Calculated properties

Task: estimate the r2SCAN result for Al-doped Σ9 (221)[11̄0] symmetric tilt grain boundary in bcc Mo (one solute per 0.89 nm² of boundary area) (remark: this method missed its lab check).
Answer: energy change on moving the solute from a substitutional site in bulk Mo to the most stable segregation site -0.60 eV